Calculated properties

compound & space group & system & theory & remark & As self-force constant along the softest principal axis [eV/Å²] & intermediate principal on-site spring constant k$_{mid}$ of arsenic [eV/Å²] & on-site spring constant k$_{max}$ of arsenic in the direction of greatest stiffness [eV/Å²] \\
\hline
wurtzite BeO & - & substitutional As impurity at the O site, zero net charge, N↑ − N↓ = 1 & HSE06 & its small supercell probably lowers the symmetry; from a small supercell, whose images affect the defect strongly & 15.3 & 27.2 & 27.9 \\
ZnInGaO$_{4}$ & R3m & substitutional As impurity at the O site, ordered model, O site coordinated by 1 Ga and 3 Zn, charge state -1 & PBEsol & its small supercell probably lowers the symmetry & 14.2 & 15.9 & 16.1 \\